La4SeS3O4 (Cm)
functional: SevenNet-l3i5 (machine-learned potential)
incompressibility: 83 GPa

Sr2MgPd4Sb3 (P-4m2)
functional: HISS
remark: doubtful: the cell is unstable against strain in DFT
incompressibility: 80 GPa

Ga3SiCP2N (Pm)
functional: DFT-r2SCAN
incompressibility: 133 GPa

Ba6Au3Sb2As (Immm)
functional: DFT-r2SCAN
incompressibility: 36 GPa

MgScAg10 (Imm2)
functional: SevenNet-l3i5 (machine-learned potential)
incompressibility: 84 GPa

TaW2Co12 (I4/m)
functional: PET-OMat-S (machine-learned potential)
incompressibility: 203 GPa

Ba2AuO2I (R-3m)
functional: DFT-PBEsol
incompressibility: 43 GPa

Au3InAl (P21/m)
functional: PET-MAD-S 1.6 (machine-learned potential)
incompressibility: 91 GPa

Ti4Si5Ge3 (Cm)
functional: PET-OMat-S (machine-learned potential)
incompressibility: 117 GPa

AgPt3Cu2Al10 (Amm2)
functional: EAM (force field)
incompressibility: 117 GPa

CdGaSbSe (R3m)
functional: DFT-PBEsol
incompressibility: 51 GPa

vanadium digermanide (VGe2) (P6222)
functional: PET-OMat-S (machine-learned potential)
incompressibility: 131 GPa

AlInO2 (I4mm)
functional: DFT-r2SCAN
incompressibility: 116 GPa

Co7Ag5Cu2 (P3m1)
functional: SevenNet-l3i5 (machine-learned potential)
incompressibility: 142 GPa

Ta2WMoP4 (P-6m2)
functional: SevenNet-0 (machine-learned potential)
incompressibility: 204 GPa

SrPdAg (Imma)
functional: PET-OMat-S (machine-learned potential)
incompressibility: 62 GPa

Au2C3SeS2 (P-1)
functional: PET-OMAD-S (machine-learned potential)
incompressibility: 23 GPa

Ti6Al2PN (C2/m)
functional: DFT-r2SCAN
incompressibility: 136 GPa

TaMoN (R3m)
functional: DFT-PBEsol
incompressibility: 302 GPa

scandium(III) telluride (Sc2Te3) (C2/m)
functional: PET-MAD-S 1.6 (machine-learned potential)
incompressibility: 40 GPa

Mg4La5Al (P4/mmm)
functional: DFT-PBEsol
incompressibility: 38 GPa

Ba2Ag6In (P-3m1)
functional: MACE-MPA-0 (machine-learned potential)
incompressibility: 37 GPa

Mn4VFeGe2N2 (I422)
functional: PET-OMat-S (machine-learned potential)
incompressibility: 102 GPa

Ge2Te2S (Cmc21)
functional: MACE-MPA-0 (machine-learned potential)
incompressibility: 32 GPa

Lu2PbCl2 (R-3m)
functional: rVV10
incompressibility: 27 GPa

Mn5BeTe6 (Cm)
functional: DFT-PBEsol
remark: not the ground state
incompressibility: 37 GPa

ZnInGa (C2/m)
functional: PET-OMAD-S (machine-learned potential)
incompressibility: 55 GPa

LiAl2Pt3Pd6 (C2/m)
functional: DFT-r2SCAN
incompressibility: 183 GPa

Nb2Te3 (P21/m)
functional: DFT-PBEsol
incompressibility: 76 GPa

aluminum vanadate (AlVO4) (F-43m)
functional: SevenNet-l3i5 (machine-learned potential)
incompressibility: 86 GPa

ScMnSi (Pnma)
functional: MACE-MPA-0 (machine-learned potential)
incompressibility: 88 GPa

PdCo3SiGe3 (Cm)
functional: SevenNet-l3i5 (machine-learned potential)
incompressibility: 147 GPa